1. dissociation of adsorbed CH3C(CH2)CHC(CH2)CH2 into adsorbed CH3C(CH)CHC(CH2)CH2 and H on Ru(10-15): harmonic transition-state theory on rev-vdW-DF2 (remark: this method missed its lab check on barriers) log₁₀ of the forward rate constant kf (s⁻¹) at 200 °C 6.6, log₁₀ of the forward rate constant kf (s⁻¹) at 300 °C 7.8, log₁₀ of the forward rate constant kf (s⁻¹) at 400 °C 8.7, log10 of the backward rate constant in site⁻¹ s⁻¹ at 300 °C and unit coverages 8.2
2. bare CoO(100), ligand transfer O* + SF4 → O-SF3* + F*, which hands F to a top Co atom (originally bonded to 5 O), 1.42 nm² cell: r2SCAN+rVV10 new fluorine–cobalt bond length in the product 1.83 Å, new sulfur–oxygen bond length in the product 1.52 Å
3. low quartz (silica), mercury substituting for silicon (Hg_Si), N↑ − N↓ equivalent to 0 μB at q = 0 and 1 μB at q = -1, higher-lying local minimum at q = -1: DFT-r2SCAN (remark: a lower electronic state was found; such values missed their lab check) Franck–Condon relaxation energy in charge state 0 after a vertical transition from charge state -1 1.20 eV, Franck–Condon relaxation energy in charge state -1 after a vertical transition from charge state 0 4.61 eV
4. amorphous In-Ga-Zn oxide (In:Ga:Zn = 1:3:2), O atom (bonded to 2 In, 1 Ga and 1 Zn; 3.42 Å from the defect) at an O vacancy holding one H (charge -1; as H on metal; the missing O was bonded to 3 Ga; nearest metals Ga at 1.4 Å, In at 2.1 Å, Zn at 2.4 Å, Ga at 3.3 Å and Ga at 3.4 Å): DFT-r2SCAN (remark: not checked against measurements; a learned potential made the glass; metals trap two of the electrons, and in HSE06 such forms are almost never as stable as charge +1; without the cell's charged background, about 0.2 eV higher per unit of positive charge; with the core hole its sign may differ) initial-state ΔBE(O 1s) vs. the O mean in the defect-free film 0.24 eV, O 1s binding energy shift without final-state effects, relative to the same atom in the absence of the defect -0.14 eV
5. a-Si3N4 slab terminated by NH2 (4.3 nm⁻²) and NH (4.3 nm⁻²), inhibitor layer of imidazole (bound by imidazole → C3H3N2* + H*, opening a bond of the surface), A = 1.16 nm² per cell: r2SCAN+rVV10 (remark: this method missed its lab check on layers' densities and losses; one more molecule would fit; one patch of a glass that a learned potential made; sensitive to the site; the slab has a lower form; this layer may not form) reaction energy per additional molecule on increasing the coverage from 0.9 to 1.7 nm⁻² -1.25 eV, reaction energy per additional molecule on increasing the coverage from 1.7 to 2.6 nm⁻² -0.26 eV
6. surface reaction TiBr(ads) + H(ads) → Ti(ads) + HBr(ads) on TiN(100), N/Ti-terminated: harmonic transition-state theory on optB88-vdW//rev-vdW-DF2 (remark: the same calculation in rev-vdW-DF2 missed its lab check on barriers; freeing the products takes more than this barrier; no saddle, and the path may rise further; a reactant or product has no intact minimum) lg(kf/s⁻¹) at 200 °C, site-normalised, unit coverages -11.1, lg(kf/s⁻¹) at 300 °C, site-normalised, unit coverages -7.0, lg(kf/s⁻¹) at 400 °C, site-normalised, unit coverages -4.1
7. N on O's site in amorphous In-Zn oxide (In:Zn = 1:5), at an O site originally bonded to Zn at 1.94 Å, Zn at 1.96 Å, Zn at 1.96 Å, Zn at 2.03 Å: DFT-r2SCAN (remark: a learned potential made the glass; not checked against measurements, and a related check on crystals missed; one site in one model) reaction energy Er for occupying the vacant O site from ½N2 (charge state going from 0 to -1, electron chemical potential at the CBM, negative if downhill) 0.57 eV, reaction energy Er for occupying the vacant O site from ½N2 (charge state going from +2 to -1, electron chemical potential at the CBM, negative if downhill) 0.74 eV
8. aqueous cleavage of the Hf-O bond of Hf(OH)3-OTi(OH)3 (a cluster model of doped or mixed HfO2) by HF with H3O⁺, with 3 extra waters treated explicitly, 1 mol L⁻¹ preassembled etchant, metal first coordinates the incoming group: PBE0-D3(BJ)/SMD//B3LYP-D4 (remark: this method missed its lab check; includes the metal's uptake of water; the metal may hold too few waters; forms with a further bridge, which can be much lower, were left out) free energy of the pre-reaction complex with respect to the isolated reactants at 25 °C -79.9 kJ mol⁻¹, activation free energy from the separated reactants to the first transition state (Hf–F bond formation) at 25 °C -34.7 kJ mol⁻¹, G_rel of the 1st intermediate (intact bond, new metal-bound group other than H2O, T = 25 °C, referenced to separated reactants) -110.9 kJ mol⁻¹, relative Gibbs energy ΔG of INT2 (bond uncleaved, incoming non-water group bound to the metal, 25 °C, separated reactants as zero) -65.6 kJ mol⁻¹, ΔG of the product complex vs. separated reactants (25 °C) -74.4 kJ mol⁻¹
9. clean W(110) surface, reaction Mo(CO)6 → Mo(CO)5* + CO* at a full inhibitor layer of butyltrihydroxysilane (bound by Si(nBu)(OH)3 → SiC4H11O3* + ½ H2; 5.4 per nm²), less one molecule per cell,, 1.48 nm² periodic slab, gas held at 10 Pa: transition-state theory on r2SCAN+rVV10 (remark: not checked against measurements; from a constrained structure, not a true saddle; other bonds change too; the inhibitors move aside, over an unknown barrier; the reference layer relaxed to a lower form; with estimated vibrations) log10 of the reverse rate constant in s⁻¹ at 250 °C 5.9
10. θ-TaN (P-6m2), Hf on Ta's site: RPBE (remark: a doubtful electronic state; not checked against measurements) V_rel 2.5 Å3, strain derivative of the formation energy under tensile biaxial strain in the (001) plane -87 meV/%, strain derivative of the defect formation energy under uniaxial tension along [100] -31 meV/%
11. bare, unpassivated amorphous InGaZnO4, C atom (bonded to 3 H and C; one of 2 alike) of intact adsorbed Ru(EtCp)2, areal coverage of 0.86 per square nanometer: r2SCAN ΔSCF on r2SCAN+rVV10 geometries (remark: its lab check passed, but had no case like this; one small patch, and a learned potential made the glass; a bond of the surface opens) C 1s XPS peak position on a binding-energy scale zeroed at the adsorbate-free surface's vacuum level and calibrated with one measured line 290.98 eV
12. a-ZrSiO4, reaction Si-O + H2O → Si-OH + H-O of one molecule with one Si-O bond, single typical site, bond length 1.67 Å, target Si coordination: 4 O, leaving O coordination: 1 Si and 2 Zr, angles to the bond at O: 126°, 129°: r2SCAN+rVV10 (remark: a learned potential made the glass; other bonds change too; the attacked bond doesn't fully break) zero-point correction to ETS, with the free gas and the empty glass as reference -0.01 eV, ZPE correction to ΔE_rxn (relative to the separated gas molecule and glass) 0.13 eV
13. wurtzite-structure AlN containing 16.7 at.% lithium and 16.7 at.% tantalum relative to total cations, σ = 0, monodomain, single SQS configuration, Al32Li8Ta8N48: DFT-HSE06 (remark: not checked against measurements) piezoelectric modulus e31 -0.50 C/m2, piezoelectric modulus e15 -0.09 C/m2, e31,f -2.92 C/m2
14. transition state for gas-phase ligand exchange between IrF6 and AlCl3 to give IrClF5 and AlCl2F, quartet path: ωB97X-D3(BJ) d(Ir–F) of the breaking bond 2.96 Å, MBO of the breaking Ir–F bond 0.05, d(Al–Cl) of the breaking bond 2.24 Å, MBO of the breaking Al–Cl bond 0.74, Ir-Cl distance (forming bond) 3.27 Å, Ir–Cl Mayer bond order (forming bond) 0.12
15. the aqueous cleavage of the Si-O bond of SiF2-O in the ring SiF2O(SiH2O)2 (a cluster model of strained SiO2) by H3PO4, 3 further explicit waters, etchant at 1 mol/L, an alternative to the lowest path found, associative path: PBE0-D3(BJ)/SMD//B3LYP-D4 (remark: this method missed its lab check) Δ‡G at 25 °C (greatest increase from the reactants or any preceding local minimum) 42.4 kJ mol⁻¹
16. 3C-silicon carbide, potassium substituting for silicon (K_Si), defect density 1e20 cm-3, +1 charge state, 2 unpaired spins, electron-phonon scattering not included: HSE06 (partly with r2SCAN force constants) + T-matrix and Boltzmann transport (remark: the same calculation in r2SCAN missed its lab check on dopants that give free carriers; the defect's scattering is probably a little low; leaves out scattering by the defect's spin or reorientation; may not be converged in the phonon mesh) phonon thermal conductivity kph at room temperature for a Casimir length of 20 nm 29.6 W/(m K), phonon thermal conductivity kph at room temperature for a Casimir length of 100 nm 63.2 W/(m K), phonon thermal conductivity kph at room temperature for a Casimir length of 1000 nm 102 W/(m K)